{"formula": "CaRh₂GaSi", "sg": "I4mm", "xc": "HSE", "density of states within about 0.4 eV of the Fermi level [states/eV per atom]": 0.314}
{"formula": "α-CuAlBr₄", "xc": "HSE", "formation energy [eV per atom]": -1.09}
{"formula": "Y₂Ni₃", "sg": "Cmce", "xc": "r2SCAN+rVV10", "formation energy [eV per atom]": -0.37}
{"formula": "Cd₃Mg₂ZnSe₅Te", "sg": "Cm", "xc": "HSE", "density [g/cm³]": 4.790, "mean distance to the nearest neighbour [Å]": 2.577, "lattice constant a [Å]": 14.23, "lattice constant b [Å]": 4.298, "lattice constant c [Å]": 12.19, "β of the conventional cell [°]": 115.1}
{"formula": "CrRh₂Ni₅", "sg": "Pbam", "case": "neutral Ni monovacancy (VNi) (site 3 of 3), supercell size: 32 atoms", "xc": "BEEF-vdW", "remark": "doubtful: the cells may be in different spin or electronic states, so their differences needn't come from the stated change", "net spin moment of the cell [μB]": 1.424}
{"formula": "WMo₂Ru₅", "sg": "Fmm2", "case": "neutral W monovacancy (VW), supercell size: 32 atoms", "xc": "HSE", "density of states within about 0.4 eV of the Fermi level [states/eV per atom]": 0.696}
{"formula": "delafossite YCuO₂", "sg": "R3̄m", "case": "Rh atom occupying a Cu lattice site (RhCu), 25% Rh substitution", "xc": "HSE", "computed widest gap near the Fermi level [eV]": 1.546, "computed gap between filled and empty levels [eV]": 1.546, "net spin moment of the cell [μB]": 2, "expt.": "undoped YCuO2 (phase not stated): optical gap 3.5 eV"}
{"formula": "ordered CoPTe₀.₂₅Se₀.₇₅", "sg": "Pc", "xc": "HSE", "computed band gap [eV]": 1.31}
{"formula": "Sc7NiBr12", "sg": "R-3", "xc": "PBEsol0", "remark": "doubtful", "computed widest gap near the Fermi level [eV]": 1.802}
{"formula": "Sn₃Ge₂Si₂", "sg": "P1", "case": "neutral Sn monovacancy (VSn) (next to 1 Ge and 3 Sn), 28-site supercell, all Δμ = 0 relative to the elemental phases", "xc": "HSE", "remark": "doubtful: it includes the strain energy of another functional's geometry", "formation energy [eV]": 1.62}
{"formula": "Pd2Au5Zn", "sg": "Pbam", "case": "Ni substituting for Au (site 3 of 3), 1 in 20", "xc": "GGA-PBEsol", "substitution energy [eV]": 0.44}
{"formula": "ScIrGa₂", "case": "(110) film, roughly 8 angstroms thick, using the ordered phase's crystallographic axes, outermost scandium atoms replaced by magnesium", "xc": "GGA-PBEsol", "mean distance to the nearest neighbour [Å]": 2.509, "height between the outermost atoms [Å]": 6.510, "distance from a replaced site to the nearest atom of the rest of the film [Å]": 2.664}
{"formula": "Hf2Nb2VC5", "sg": "R-3m", "case": "Mo substituting for Nb, 1 in 8", "xc": "r²SCAN", "substitution energy [eV]": 1.42}
{"formula": "Ca₃SiO₄Br₂(110) slab", "sg": "P1̄", "case": "film thickness 8.8 Å", "xc": "HSE", "computed band gap [eV]": 4.95}
{"formula": "SrRu₂O₆", "sg": "P3̄1m", "xc": "r²SCAN", "remark": "doubtful: a missing or small moment may come from starting with too little spin, or none", "formation energy [eV per atom]": -1.58}
{"formula": "Cs₂TeCl₄Br₂", "sg": "I4/mmm", "xc": "WC", "remark": "doubtful: it includes the strain energy of another functional's geometry", "formation energy [eV per atom]": -1.31}
{"formula": "SrLaCu₂As₂", "sg": "P3̄m1", "xc": "r²SCAN", "formation energy [eV per atom]": -1.01}
{"formula": "TaSn₂", "sg": "I4/mcm", "xc": "optB88-vdW", "remark": "doubtful: it includes the strain energy of another functional's geometry", "formation energy [eV per atom]": 0.16}
{"formula": "CdS(010) slab", "sg": "Pmmn", "case": "film thickness 19.1 Å", "xc": "HSEsol+SOC", "ionization energy [eV]": 6.52, "expt.": "CdS (phase not stated): ionisation energy 7.26 eV (photothreshold)"}
{"formula": "ordered Mn₃Si₀.₇₅Ge₀.₂₅", "sg": "Pm3̄m", "xc": "GGA-PBEsol", "remark": "doubtful", "computed band gap [eV]": 0.00}
{"formula": "NaHCN₂", "sg": "Pbcm", "case": "neutral N monovacancy (VN) (3-fold site), 40-site supercell, all Δμ = 0 relative to the elemental phases", "xc": "r2SCAN+rVV10", "formation energy [eV]": 3.14}
{"formula": "Sc3BiSe4S2", "sg": "P21/m", "xc": "GGA-PBEsol", "formation energy [eV per atom]": -1.40}
{"formula": "Co₂Pt₂Cu(010) slab", "sg": "Imm2", "case": "film thickness 5.4 Å", "xc": "r²SCAN", "mean distance to the nearest neighbour [Å]": 2.486, "distance between the film's outermost nuclei [Å]": 3.839, "shortest distance between two atoms [Å]": 2.444}
{"formula": "TeO₂", "sg": "C2/c", "case": "Sc atom occupying a Te lattice site (ScTe), sublattice concentration 1/8", "xc": "HSE", "computed widest gap near the Fermi level [eV]": 3.537, "computed gap between filled and empty levels [eV]": 0.000, "expt.": "undoped TeO2 (α, P41212): optical gap 3.75 eV"}